YScTa2O8 in P2, +1.5% uniaxial strain along [100]
functional: LDA
effective mass of electrons: 2.03 m0

CdI2-type SnSe2, +1% biaxial strain in the (0001) plane
functional: HSE06@PBE
calculated energy gap: 0.83 eV
observed: unstrained SnSe2 (CdI2 type, P-3m1): band gap 1.03 eV (single crystal, 77 K, indirect, forbidden transitions, phonon energy ignored, optical absorption edge)

In2PAs in P-4m2, #115
functional: GW (G₀W₀@PBE)
calculated minimum direct band gap: 0.597 eV

Cs2Ba2Cl3Br3 in P-4m2, #115
functional: PBE
remark: doubtful
mh* (harmonic average over directions): 6.668 m0

indium aluminum nitride (InAlN2) in P3m1, #156, +0.5% biaxial strain in the (0001) plane
functional: PBEsol
E_strained − E_unstrained: 0.679 meV atom⁻¹
average in-plane stress (tensile positive): 1.580 GPa

Ga2SeS, two-dimensional (2D) nanosheet
functional: PBE+D3(BJ)
remark: doubtful
CBM depth below vacuum: 3.98 eV

anti-CdCl2-type Cs2O in R-3m, -1.2% biaxial strain in the (0001) plane
functional: r²SCAN
strain along the (0001) plane normal: 1.413 %

strontium vanadium oxide (Sr4VO6) in R-3c, #167
functional: r²SCAN
highest spin magnetic moment among all atomic sites: 0.950 μ_B

calcium lanthanum iron oxide (CaLa2FeO6) in R-3, #148
functional: LAK
net spin moment: 0.20 Bohr magnetons per atom

tantalum telluride (TaTe4) in P4/mcc, #124
functional: PET-OMat-S (machine-learned potential)
incompressibility: 31 GPa

NiW3 intermetallic in Fm-3m, #225
functional: EAM (force field)
incompressibility: 237 GPa

Ba3ZrNbSnO9 in Amm2, #38
functional: PBEsol
remark: doubtful
D(E) averaged from about 0.4 eV below to about 0.4 eV above EF: 0.215 states/eV per atom

sodium iodide (NaI) in Fm-3m, #225, +0.8% biaxial strain in the (110) plane
functional: GW (G₀W₀@LDA)
calculated minimum direct band gap: 5.614 eV
observed: unstrained NaI (Fm-3m): band gap 5.9 eV

barium manganese copper oxide (Ba2Mn2CuO5) in Cmmm, #65
functional: PBE+U
highest spin magnetic moment among all atomic sites: 4.220 μ_B

c-In2O3, -2% biaxial strain in the (001) plane
functional: PBEsol
E_strained − E_unstrained: 8.460 meV atom⁻¹
average in-plane stress (tensile positive): -5.002 GPa

CeRhCd2In3 intermetallic in P-4m2, #115, +3% biaxial strain in the (100) plane
functional: PBEsol
calculated energy gap: 0.00 eV